{"compound": "CdMg2Se2Te", "space_group": "Cmc2_1, no. 36", "method": "r²SCAN", "formation energy [eV/atom]": -1.12}